r²SCAN run on VFeRuAl (F-43m) finished: average Bader volume of V = 9.1 Å³, average Bader volume of Fe = 14.4 Å³, average Bader volume of Ru = 20.9 Å³, average Bader volume of Al = 5.1 Å³
r²SCAN run on Sr2Pd3CuZn4 (P-4m2) finished: average Bader volume of Sr = 18.7 Å³, average Bader volume of Pd = 24.3 Å³, average Bader volume of Cu = 18.0 Å³, average Bader volume of Zn = 16.7 Å³
r2SCAN+rVV10 run on C15H14ClN3O5 (P-1) finished: average Bader volume of C = 9.5 Å³, average Bader volume of H = 5.1 Å³, average Bader volume of O = 16.5 Å³, average Bader volume of N = 11.0 Å³, average Bader volume of Cl = 28.0 Å³
r2SCAN+rVV10 run on C6H8Cl2N2Pt (P2/c) finished: average Bader volume of N = 11.0 Å³, average Bader volume of H = 5.2 Å³, average Bader volume of Pt = 19.0 Å³, average Bader volume of C = 10.6 Å³, average Bader volume of Cl = 30.8 Å³
r2SCAN+rVV10 run on LaBi2Sb (P4/mmm) finished: average Bader volume of La = 23.4 Å³, average Bader volume of Bi = 31.8 Å³, average Bader volume of Sb = 32.7 Å³
r2SCAN+U+rVV10 run on CsFeBr4 (Pnma) finished: average Bader volume of Cs = 40.3 Å³, average Bader volume of Fe = 12.3 Å³, average Bader volume of Br = 41.6 Å³
r²SCAN run on Mg4PdGa (I422) finished: average Bader volume of Mg = 10.2 Å³, average Bader volume of Pd = 39.1 Å³, average Bader volume of Ga = 35.0 Å³
r²SCAN run on X2-erbium oxyorthosilicate finished: average Bader volume of Er = 12.8 Å³, average Bader volume of Si = 2.8 Å³, average Bader volume of O = 15.1 Å³
r²SCAN run on CsH5P2O6 (C2/c) finished: average Bader volume of Cs = 37.2 Å³, average Bader volume of H = 5.2 Å³, average Bader volume of P = 3.8 Å³, average Bader volume of O = 18.9 Å³
r²SCAN run on YFeCoP2 (I-4m2) finished: average Bader volume of Y = 13.8 Å³, average Bader volume of Fe = 11.1 Å³, average Bader volume of Co = 11.5 Å³, average Bader volume of P = 16.6 Å³
r²SCAN run on NiPd12Bi3 (P4/mmm) finished: average Bader volume of Ni = 11.8 Å³, average Bader volume of Pd = 16.4 Å³, average Bader volume of Bi = 18.5 Å³
r2SCAN+rVV10 run on CsCuUTe4 (P21/m) finished: average Bader volume of Cs = 38.0 Å³, average Bader volume of Cu = 15.3 Å³, average Bader volume of U = 21.9 Å³, average Bader volume of Te = 39.4 Å³
r²SCAN run on NiRhIr2 (I-4m2) finished: average Bader volume of Ni = 9.7 Å³, average Bader volume of Rh = 13.2 Å³, average Bader volume of Ir = 15.1 Å³
r2SCAN+rVV10 run on Rb2CeAg2Se4 (C2/m) finished: average Bader volume of Rb = 27.8 Å³, average Bader volume of Ag = 20.4 Å³, average Bader volume of Ce = 19.5 Å³, average Bader volume of Se = 34.0 Å³
r²SCAN run on YbPtGe (Pnma) finished: average Bader volume of Yb = 15.1 Å³, average Bader volume of Pt = 24.6 Å³, average Bader volume of Ge = 17.6 Å³
r²SCAN run on Y2Nb4Zn3C3 (C2/c) finished: average Bader volume of Y = 15.2 Å³, average Bader volume of Nb = 14.7 Å³, average Bader volume of Zn = 20.6 Å³, average Bader volume of C = 12.8 Å³
r²SCAN run on ScSn (I4_1/amd) finished: average Bader volume of Sc = 12.9 Å³, average Bader volume of Sn = 32.5 Å³
r2SCAN+rVV10 run on C7H5CuN3O2 (Pnma) finished: average Bader volume of Cu = 11.0 Å³, average Bader volume of C = 10.1 Å³, average Bader volume of O = 14.7 Å³, average Bader volume of N = 13.8 Å³, average Bader volume of H = 6.3 Å³
r²SCAN run on LaZn2Ga4 (Cmmm) finished: average Bader volume of La = 23.6 Å³, average Bader volume of Zn = 17.5 Å³, average Bader volume of Ga = 18.8 Å³
r²SCAN run on Ca8Al2Sn (Immm) finished: average Bader volume of Ca = 18.8 Å³, average Bader volume of Al = 65.2 Å³, average Bader volume of Sn = 65.8 Å³
r²SCAN run on WMnAs2 (Pmn2_1) finished: average Bader volume of W = 15.8 Å³, average Bader volume of Mn = 10.9 Å³, average Bader volume of As = 18.9 Å³
r2SCAN+rVV10 run on PtP2S6 (C2) finished: average Bader volume of Pt = 16.2 Å³, average Bader volume of P = 10.9 Å³, average Bader volume of S = 24.8 Å³
r2SCAN+rVV10 run on PuHBr2 (P6_3/mmc) finished: average Bader volume of Pu = 19.3 Å³, average Bader volume of H = 7.2 Å³, average Bader volume of Br = 33.5 Å³
r²SCAN run on Ti2Pd3Ag (P4mm) finished: average Bader volume of Ti = 9.9 Å³, average Bader volume of Pd = 18.5 Å³, average Bader volume of Ag = 18.4 Å³